Computed values

[RPBE ΔSCF on r2SCAN+rVV10 geometries] pristine W(110), surface W atom (bonded to 10 W, and to N and C of the adsorbate; 0.1 Å above the adsorbate-free surface's top heavy atom) beside reacted SiH2(NEt2)2 (split into C8H21N2Si (on W) and H (on W)), areal coverage of 0.67 per square nanometer (remark: its lab check passed, but had no case like this; other products may be lower): BE(W 4f7/2) relative to the Fermi edge with single-line experimental calibration = 31.42 eV, W 4f7/2 binding energy shift relative to the substrate peak = 0.03 eV
[LC-ωPBE-D3(BJ)/SMD//B3LYP-D4 with no outer waters] the aqueous half-reaction [SbOF4(OH)]²⁻ + 2 H⁺ + 2 e⁻ ⇌ [SbF4(OH)]²⁻ + H2O (remark: the same calculation in ωB97M-V/SMD missed its lab check; the method's mean absolute error on like measurements is 0.44 V): standard reduction potential E° versus the standard hydrogen electrode = 0.52 V
[harmonic transition-state theory on RPBE//rev-vdW-DF2] reaction Cu(hfac)(vtms)* → Cu(hfac)* + vtms* on Al-terminated θ-CuAl2(001) precovered with 1.6 hfac per nm², 1.83 nm² cell, hfac: hexafluoroacetylacetonate, vtms: vinyltrimethylsilane, SiC5H12 (remark: the surface itself rearranges; the layer rearranges into a higher form than its reference, and a lower one may exist; may be too fast, as any rise to the separated fragments isn't counted; further bonds break past the saddle): log10 of the probability of reaction per impinging gas molecule at 300 °C, provided the layer does not block it = -16.7
[PBEsol on r2SCAN geometries] AlOs [Pm-3m], Sn replacing Al (remark: not checked against measurements): Sn impurity formation energy, referenced to bulk Sn and bulk Al = 1.80 eV
[HSE06 on r2SCAN geometries] In-Zn-O in the amorphous phase (In:Zn at. ratio 1:2), O atom (bonded to 2 In and 2 Zn; 2.89 Å from the defect) at an O vacancy (charge +2; the missing O was bonded to 4 Zn; nearest metals Zn at 2.0 Å, Zn at 2.1 Å, Zn at 2.3 Å, Zn at 2.5 Å and Zn at 3.5 Å) (remark: such values missed their lab check; a learned potential made the glass; includes a lasting rearrangement of the glass): ¹⁷O C_Q = -2.08 MHz
[RPBE on rescaled r2SCAN geometries] columbium (Nb) [Im-3m], B interstitial, in equilibrium with B₂H₆ and H₂ at 1 bar each, compound phases excluded (remark: the same calculation in r2SCAN missed its lab check on heats of solution; beyond the dilute limit, so only a formal value): log10 of the equilibrium concentration of dissolved B in atoms per host atom at 100 °C = 6.1, log10 of the equilibrium concentration of dissolved B in atoms per host atom at 400 °C = 5.9, log10 of the equilibrium concentration of dissolved B in atoms per host atom at 800 °C = 5.9
[HSE06] GaAlSb2 [P-4m2], Pt on Ga's site, an ordered alloy (remark: spin-orbit coupling matters here, and is left out; less sure for a partly filled d or f shell; a lower state may be missing; a charge may not be stable): (+/0) donor level above the valence band = 0.11 eV, (+/0) donor level below the conduction band = 0.98 eV
[RPBE//rev-vdW-DF2] H-transfer step from adsorbed CH₃CHCH to the Ir(100) surface, CH₃CHCH* → CH₃CCH* + H* (remark: not checked against measurements): surface reaction energy ΔE, each adsorbate in its own cell = -0.94 eV
[PBEsol] an α-In2Se3-type monolayer of AlInS3 (S-Al-S-In-S from the bottom), the polar form is the one with its fourfold metal below, in the reversed form with its fourfold metal above, on the polar form's lattice (remark: not checked against measurements): E_VBM − E_vac (top side) = -5.566 eV, CBM energy referenced to the top-surface vacuum level = -3.922 eV
[LAK on r2SCAN+rVV10 geometries] Ge-doped 2H-MoSe₂ (P63/mmc) with 2.08% of Se sites substituted (6.7×10²⁰ cm⁻³), non-SOC calculation, bulk layered phase, ordered array of charge-neutral dopants, undoped lattice constants from r2SCAN+rVV10 (remark: not checked against measurements; the valence band edge is ill-defined): calculated mean energy of the Ge p level in the gap above the valence band edge = 0.46 eV, calculated bottom of the Ge p in-gap level, above E_VBM = 0.40 eV, calculated top of the germanium p in-gap level with respect to the valence-band top = 0.57 eV, in-gap Ge p-level filling = 0.0 %, percentage of the Ge p defect level within the gap projected onto Ge = 28 %
[PBEsol] amorphous SiO₂ surface carrying 4.1 × 10¹⁴ OH/cm², band of the symmetric Si-Cl stretch of Cl bonded to Si (one mode per cell) at the reacting site before the step O-SiHCl2* + H2O → O-SiHCl(OH)* + HCl (earlier: SiHCl3 binds at O-H and loses Cl as HCl), 1.5 nm² supercell (remark: one small patch, and a learned potential made the glass): bond length averaged over the stretching bonds = 2.058 Å
[G0W0@ωB97X-D3(BJ)//ωB97X-D3(BJ)] gaseous BCl3(NHMe2), name: trichloro(dimethylamine)boron: BE of occupied level 1 (levels counted from the highest, degeneracies grouped) = 10.5 eV, BE of occupied level 2 (levels counted from the highest, degeneracies grouped) = 10.9 eV, BE of occupied level 3 (levels counted from the highest, degeneracies grouped) = 11.5 eV, BE of occupied level 4 (levels counted from the highest, degeneracies grouped) = 11.6 eV, BE of occupied level 5 (levels counted from the highest, degeneracies grouped) = 13.7 eV, BE of occupied level 6 (levels counted from the highest, degeneracies grouped) = 14.0 eV